DFT results

Formula  Symmetry  Case  Method  Mean distance between the dopant and its 4 nearest neighbours [Å]  Volume change per atom [%]
Bi4Si3O12  #220  Te_Si center, 1 in 6  DFT-r2SCAN  1.969  4.148